DFT results

| Formula | Space group | Theory | Formation enthalpy [eV atom⁻¹] |
|---|---|---|---|
| Ru$_{2}$Mo | P6$_{3}$/mmc | DFT (r2SCAN) | 0.2 |
| Al$_{2}$NiTi$_{6}$ | P$\bar{6}$2m | DFT (r2SCAN) | -0.3 |
| AgY$_{8}$Ge$_{5}$ | I$\bar{4}$ | DFT (r2SCAN) | -0.8 |
| RhRuCoTa | Pmmm | DFT (r2SCAN) | -0.3 |